Computed values

formula	symmetry	system	method	remark	EA [eV]
(110)-oriented orthorhombic Rb2PdF3Cl surface	Amm2	8.9 Å film	vdW-DF3-opt1	-	3.43
CaOCl	-	V_O^{0} defect in a sheet, 24-atom cell	HISS	-	2.79
monoclinic ZrSnSe4	P2/c	2D slab, 1 layer	DFT (LDA)	-	5.70
Ga2Al3PAs4	Imm2	(010) surface, 8.0 Å film	DFT-r2SCAN	-	4.08
(100)-oriented tetragonal PbSn4S5 surface	I4	13.7 Å film	AM05	-	3.40
(11-20)-oriented trigonal InAlSbAs surface	P3m1	13.0 Å film	N12	-	3.84
trigonal GaAlSeS	P3m1	2D slab, 2 layers	DFT (LDA)	doubtful	3.68
Ga2SeS	-	2D slab	r2SCAN+D4	-	3.59